Computed values

Crystal & System & Method & Remark & Result \\
\hline
a-In$_{2}$O$_{3}$ & O atom (neighbours In at 2.07 Å (which has 4 O), In at 2.11 Å (5 O), In at 2.16 Å (6 O); 2.58 Å from the defect) at an O vacancy (charge 0; the missing O was bonded to 3 In; nearest metals In at 1.7 Å, In at 2.1 Å, In at 2.3 Å, In at 3.3 Å and In at 4.0 Å), 1 eV broadening, energy scale calibrated to ZnO's measured peak & r2SCAN with half a core hole & such values missed their lab check; a learned potential made the glass; the structure isn't a minimum in HSE06; it may ionize in a larger cell & O K-edge onset energy (σ = 0.25 Mb) 530.65 eV; normalized first moment of the O K-edge XAS spectrum over 528–548 eV 538.10 eV; O K-edge XANES peak energy (peak 1 of 3) 533.2 eV; photon energy of O K-edge absorption peak 2 of 3 537.7 eV; position of the 3rd of 3 oxygen K-edge X-ray absorption peaks 539.9 eV \\
amorphous In-Ga-Zn oxide (In:Ga:Zn = 1:2:1) & O atom (neighbours Ga at 1.89 Å (which has 4 O), Ga at 1.89 Å (4 O), Ga at 1.98 Å (5 O)), defect-free, quenched sample 3, 1 eV broadening, energy scale calibrated to ZnO's measured peak & r2SCAN with a full core hole & such values missed their lab check; a learned potential made the glass & O K-edge onset energy (σ = 0.25 Mb) 532.83 eV; normalized first moment of the O K-edge XAS spectrum over 528–548 eV 539.09 eV; O K-edge XANES peak energy (peak 1 of 3) 534.8 eV; photon energy of O K-edge absorption peak 2 of 3 540.3 eV; position of the 3rd of 3 oxygen K-edge X-ray absorption peaks 544.5 eV \\
amorphous In-Ga-Zn oxide (In:Ga:Zn = 2:1:2) & O atom (neighbours Ga at 1.85 Å (which has 4 O), Zn at 1.99 Å (5 O), In at 2.19 Å (6 O)), defect-free, quenched sample 3, 1 eV broadening, energy scale calibrated to ZnO's measured peak & LAK with a full core hole on r2SCAN geometries & such values missed their lab check; a learned potential made the glass & O K-edge onset energy (σ = 0.25 Mb) 531.91 eV; normalized first moment of the O K-edge XAS spectrum over 528–548 eV 538.41 eV; O K-edge XANES peak energy (peak 1 of 3) 536.0 eV; photon energy of O K-edge absorption peak 2 of 3 538.7 eV; position of the 3rd of 3 oxygen K-edge X-ray absorption peaks 544.5 eV \\
amorphous indium gallium zinc oxide with an atomic ratio of In:Ga:Zn = 2:2:1 & O atom (neighbours Ga at 1.87 Å (which has 4 O), In at 2.12 Å (5 O), In at 2.15 Å (5 O)), defect-free, quenched sample 2, 1 eV broadening, energy scale calibrated to ZnO's measured peak & r2SCAN with half a core hole & such values missed their lab check; a learned potential made the glass & O K-edge onset energy (σ = 0.25 Mb) 531.54 eV; normalized first moment of the O K-edge XAS spectrum over 528–548 eV 538.71 eV; O K-edge XANES peak energy (peak 1 of 4) 534.2 eV; photon energy of O K-edge absorption peak 2 of 4 536.3 eV; position of the 3rd of 4 oxygen K-edge X-ray absorption peaks 538.7 eV; oxygen K-edge absorption peak energy (4th of 4 peaks) 544.6 eV \\
a-InGaZnO$_{4}$ (low density, 4.75 g/cc) & O atom (neighbours Ga at 1.80 Å (which has 3 O), Ga at 1.86 Å (4 O), Zn at 2.01 Å (4 O); 2.18 Å from the defect) at an O vacancy (charge +2; the missing O was bonded to 1 In, 1 Ga and 1 Zn; nearest metals Zn at 1.9 Å, In at 2.2 Å, Ga at 2.5 Å, Ga at 3.2 Å and Ga at 3.3 Å), 1 eV broadening, energy scale calibrated to ZnO's measured peak & LAK with a full core hole on r2SCAN geometries & such values missed their lab check; a learned potential made the glass & O K-edge onset energy (σ = 0.25 Mb) 532.09 eV; normalized first moment of the O K-edge XAS spectrum over 528–548 eV 538.46 eV; O K-edge XANES peak energy (peak 1 of 2) 533.8 eV; photon energy of O K-edge absorption peak 2 of 2 537.5 eV \\
amorphous indium gallium zinc oxide with an atomic ratio of In:Ga:Zn = 5:1:3 & O atom (neighbours Zn at 1.96 Å (which has 4 O), Zn at 2.02 Å (5 O), In at 2.13 Å (6 O), In at 2.16 Å (6 O)), defect-free, quenched sample 2, 1 eV broadening, energy scale calibrated to ZnO's measured peak & r2SCAN with a full core hole & such values missed their lab check; a learned potential made the glass & O K-edge onset energy (σ = 0.25 Mb) 531.94 eV; normalized first moment of the O K-edge XAS spectrum over 528–548 eV 538.44 eV; O K-edge XANES peak energy (peak 1 of 2) 535.4 eV; photon energy of O K-edge absorption peak 2 of 2 537.5 eV \\
amorphous In-Ga-Zn oxide (In:Ga:Zn = 4:2:3) & random O atom, defect-free & LAK with a full core hole on r2SCAN geometries & such values missed their lab check; a learned potential made the glass & average O K-edge NEXAFS onset energy (3 sites each bonded to 3 In and 1 Zn, 0.25 Mb cross-section criterion, 1 eV broadening, aligned using the experimental ZnO peak) 531.53 eV; average O K-edge NEXAFS onset energy (4 sites each bonded to 1 In and 2 Ga, 0.25 Mb cross-section criterion, 1 eV broadening, aligned using the experimental ZnO peak) 532.31 eV; arithmetic mean of the oxygen K-edge onsets of the 6 sites with bonds to 1 indium, 1 gallium and 1 zinc atoms (defined at 0.25 Mb, 1 eV spectral broadening, energy axis calibrated with the measured ZnO peak) 531.73 eV; O K-edge XAS centroid (528–548 eV, 1 eV broadening, calibrated to the measured ZnO peak, averaged over 32 sites) 538.49 eV; spectral centre of mass of the O K-edge absorption (528 to 548 eV, 1 eV smearing, calibrated using the measured peak of ZnO, minimum among 32 sites) 538.03 eV; maximum over 32 sites of the intensity-weighted mean energy of the O K-edge absorption in the 528–548 eV range, with 1 eV broadening and calibration to the measured ZnO peak 538.98 eV \\
amorphous In-Ga-Zn oxide (In:Ga:Zn = 5:1:6) & O atom (neighbours Ga at 1.85 Å (which has 4 O), Zn at 1.94 Å (4 O), Zn at 1.99 Å (5 O)), defect-free, quenched sample 2, 1 eV broadening, energy scale calibrated to ZnO's measured peak & LAK with a full core hole on r2SCAN geometries & such values missed their lab check; a learned potential made the glass & O K-edge onset energy (σ = 0.25 Mb) 532.33 eV; normalized first moment of the O K-edge XAS spectrum over 528–548 eV 538.24 eV; O K-edge XANES peak energy (peak 1 of 2) 534.7 eV; photon energy of O K-edge absorption peak 2 of 2 539.1 eV \\